Computed values

When orthorhombic CrIrO4 (chromium iridium oxide) [Cmmm] is calculated with r2SCAN meta-GGA, the formation energy is -1.6 eV/atom.

We ran r2SCAN+rVV10 on orthorhombic Ca3AlAs3 (calcium aluminum arsenide) [Pnma] and found that its formation energy is -1.3 eV/atom.